Calculated properties

Task: estimate the r2SCAN+rVV10 result for the reaction Ni(CO)4 → Ni(CO)3* + CO* (dissociative adsorption) on clean (111) surface of Pt (lateral cell area of 1.07 nm²) (remark: its electronic state is in doubt).
Answer: Bader charge of the reacting Pt atom at the transition state 0.01 e, Bader charge of the reacting Ni atom at the transition state 0.55 e and Bader charge of the reacting C atom at the transition state 1.05 e

Task: estimate the result of a collision-limit estimate on r2SCAN-D4//PBE0-D3(BJ) for the gas-phase reaction Cr(CO)5(NMe3) → Cr(CO)4(NMe3) + CO (remark: not checked against measurements).
Answer: log10 of an upper bound on the high-pressure rate constant in s⁻¹ (200 °C) 0.5, log10 of an upper bound on the high-pressure rate constant in s⁻¹ (300 °C) 3.5 and log10 of an upper bound on the high-pressure rate constant in s⁻¹ (400 °C) 5.6

Task: estimate the hybrid DFT (HSE06) result for Mg at the Si position paired with Sn at the Si position in quartz (silicon(IV) oxide) (space group P3221, #154) (charge -1, spin 1/2, about C1 symmetry, nucleus: O with 2 Si at 1.61 to 1.63 Å, 4.64 Å from the atom with the most spin) (remark: HSE06, which gave the structure, may spread the hole too far).
Answer: principal ¹⁷O hyperfine value (smallest in size) 2.18 MHz, principal ¹⁷O hyperfine value (middle in size) 2.27 MHz, principal ¹⁷O hyperfine value (largest in size) -8.73 MHz and core-polarization part of the isotropic ¹⁷O hyperfine coupling 2.91 MHz

Q: What does r2SCAN on r2SCAN+rVV10 geometries give for the reaction Ca-O + H2 → Ca-H + H-O of one molecule with one Ca-O bond in CaMgSi2O6 in the amorphous state (one 2.31 Å bond, chosen for its low-lying saddle point, between the attacked Ca (bonded to 6 O) and the leaving O (bonded to 1 Si and 2 Ca, at 108° and 132° to the bond)) (remark: the same calculation in r2SCAN+rVV10 missed its lab check on reaction energies; a learned potential made the glass; other bonds change too; the search is unsure in glasses with a metal; the attacked bond doesn't fully break)?
A: The reaction energy (from the free gas and the empty glass, negative if favourable) is 0.95 eV.

Task: estimate the PBEsol on rescaled r2SCAN geometries result for a free-standing wire, 0.42 nm across and running along [111], of cubic Mo-Al compound Mo3Al (space group Pm-3n, #223) (8 atoms per unit cell, composition Al2Mo6, T = 300 K, transport along the wire axis) (remark: not checked against measurements; partly reconstructed from the ideal cut; very sensitive to the Fermi level).
Answer: ballistic conductance (Fermi level shifted by -0.2 eV) 1.14 G₀ and ballistic conductance (Fermi level shifted by +0.2 eV) 1.24 G₀

Task: estimate the LC-ωPBE-D3(BJ)/SMD//B3LYP-D4 result for the aqueous oxidation of the Si-Si bond of SiH2(SiH3)-SiH3 (a cluster model of silicon) by H2O2 (no further explicit waters, etchant at 1 mol/L, one-step oxidation) (remark: this method missed its lab check; the change with temperature is unreliable).
Answer: log10 of the Eyring rate per bond in s⁻¹ (80 °C, 1 mol/L of etchant) -13.7

Task: estimate the hybrid DFT (HSE06) result for Er at the Ta position in Aurivillius-phase strontium bismuth tantalum oxide (space group Cmc21, #36) (remark: a further charge may be stable).
Answer: highest stable charge 0.00 e and lowest stable charge -2 e

Task: estimate the r2SCAN+rVV10//rev-vdW-DF2 result for (CH3)2NNH2(ads) → CH3N(CH2)NH2(ads) + H(ads) on Mo(110) at a CO precoverage of 10.7 nm⁻² (lateral cell area: 1.12 nm²) (remark: the same calculation in rev-vdW-DF2 missed its lab check on clean surfaces' barriers; the barrier may be too high, as the path starts above the reactants' lowest state; any barrier to entering the layer is left out; further bonds break past the saddle).
Answer: energy of the transition state relative to the gas-phase reactant -0.20 eV

Q: What does rev-vdW-DF2 give for the reaction CO* → C* + O* on Ru/Si-terminated CsCl-type RuSi(110) precovered with 6.2 CO per nm² (lateral cell area: 0.97 nm²) (remark: not checked against measurements)?
A: The reaction energy (each species adsorbed separately) is 0.44 eV.

Q: What does r2SCAN on HSE06 geometries give for Ga on Al's site next to Mg on Al's site in theta-Al2O3 (space group C2/m) (charge +1, spin 1, on the Al site with 4 O at a mean 1.77 Å and the Al site with 6 O at a mean 1.93 Å, about C1 symmetry, nucleus: O with 3 Al at 1.77 to 1.87 Å, 5.03 Å from the atom with the most spin)?
A: The quadrupole coupling eQVzz/h of ¹⁷O is 3.17 MHz and the net spin on the atom (in its Voronoi cell) is 0.076 electrons.

Task: estimate the hybrid DFT (HSE06) result for an O vacancy with added 2 F near the interface of orthorhombic Hf0.5Zr0.5O2(100) on amorphous Al2O3 (0.7 Å into the amorphous Al2O3 from interface 1) (remark: one site in one model; a metastable level; involves a charge at which the stack's own anions bond to each other; this method missed its lab check).
Answer: transition level above valence band of orthorhombic Hf0.5Zr0.5O2 (+2/+1) 1.74 eV

Task: estimate the BEEF-vdW on rescaled rev-vdW-DF2 geometries result for inward diffusion of N at the Si/Ti-terminated Ti5Si3(0001) surface (the most weakly bound atom of an adsorbed layer of 4.2 N atoms/nm² (2 per cell), with the others left on the surface, from its most stable site on the surface to that up to 2.15 Å deep) (remark: not checked against measurements; metastable, as a structure with one of the layer's atoms under the surface lies lower; a whole plane shifted sideways, so it may depend on the slab's size; a lower route may have been missed; not the effective barrier, as the route passes a lower minimum that would trap the atom).
Answer: energy of the saddle point relative to the starting site (without zero-point energy) 0.76 eV